stannite Cu2HgSiTe4 (space group I-42m) by rev-vdW-DF2 => calculated E_LUMO − E_HOMO 0.015 eV
RbInAs (space group C2/m), germanium incorporated on the indium sublattice, 1 in 12 by SCAN+rVV10 => calculated E_LUMO − E_HOMO 0.000 eV
Si2GeSn (space group P1), As substituting for Sn (next to 4 Si), 1 in 8 by DFT (LDA) => calculated E_LUMO − E_HOMO 0.000 eV
CdZn2O3 (space group Pm), N substituting for O (site 4 of 6), 16.7% N by PBEsol+D3(BJ) => calculated E_LUMO − E_HOMO 0.000 eV
Ta2NbVN4 (space group P-6m2), carbon incorporated on the nitrogen sublattice (next to 3 Ta and 3 V), 1 in 16 by r2SCAN+rVV10 => calculated E_LUMO − E_HOMO 0.000 eV
In6PAs4Sb (space group P3m1), Mg substituting for In (site 4 of 6), 1 in 18 by DFT-PBEsol => calculated E_LUMO − E_HOMO 0.000 eV
InNbO4 (space group C2/m), lead incorporated on the indium sublattice, 1 in 6 by DD-r2SCANH => calculated E_LUMO − E_HOMO 2.071 eV, net spin magnetic moment per cell 1 μ_B, largest local spin magnetic moment μ_spin 0.205 μ_B
In3GaSb4 (space group I-42m), Pb substituting for Ga, 1 in 4 by DFT-HSE06 => calculated E_LUMO − E_HOMO 0.000 eV
In2Al5Sb7 (space group Imm2), neutral antimony-site vacancy (site 1 of 4), 28-atom cell by DFT-HSE06 (remark: doubtful: a missing or small moment may come from starting with too little spin, or none) => calculated E_LUMO − E_HOMO 0.000 eV, net spin magnetic moment per cell 0.000 μ_B, largest local spin magnetic moment μ_spin 0.000 μ_B
MgHfIr2 (space group P4/mmm) by DFT-HSE06 => calculated E_LUMO − E_HOMO 0.000 eV
In2Al4As3Sb3 (space group P3m1) by EV93 => calculated E_LUMO − E_HOMO 0.097 eV
InGa5Al2Sb8 (space group P1), neutral Sb vacancy (site 1 of 8), 32-atom cell by DFT-HSE06 => calculated E_LUMO − E_HOMO 0.000 eV